At the DFT-r2SCAN level, orthorhombic CoPTe (space group Pca2$_{1}$) shows an EFG tensor eigenvalue V$_{zz}$ for Co of -3.73 ×10²¹ V/m², an EFG asymmetry parameter η at the Co site of 0.17, a modulus of the cobalt nuclear quadrupole coupling e²Qq/h of 37.9 MHz, a highest pure quadrupole resonance frequency of cobalt of 8.10 MHz, an EFG tensor eigenvalue V$_{zz}$ for P of 8.48 ×10²¹ V/m² and an EFG asymmetry parameter η at the P site of 0.10.
At the DFT-r2SCAN level, monoclinic CuBaP$_{2}$ (space group P2/m) shows a free-carrier plasma frequency of 2.60 eV, a √⟨v_F²⟩ of 5.07 ×10⁵ m/s, a product of resistivity and mean free path of 37.9 ×10⁻¹⁶ Ω m², a minimum plasma frequency of 1.30 eV, a largest intraband plasma frequency of 3.72 eV and a product of bulk resistivity and mean free path (ρ$_{0λ}$) along the optimal axis of 19.2 ×10⁻¹⁶ Ω m².
At the r2SCAN+rVV10 level, triclinic C$_{6}$H$_{12}$CaN$_{4}$O$_{9}$S$_{2}$ (space group P$\bar{1}$) shows a pressure coefficient of the band gap dE_g/dP of -11.6 meV/GPa, a calculated dE_g/d ln V of 0.33 eV, a calculated logarithmic volume derivative of the minimum direct bandgap of 0.33 eV and a bulk modulus −V(∂P/∂V) of 28.1 GPa.
According to DFT-r2SCAN, tetragonal Zn$_{4}$Pd$_{15}$Sc (space group P4/mmm) has a mean Bader charge on scandium atoms of 1.67 e, a mean Bader charge on palladium atoms of -0.26 e and a mean Bader charge on zinc atoms of 0.57 e.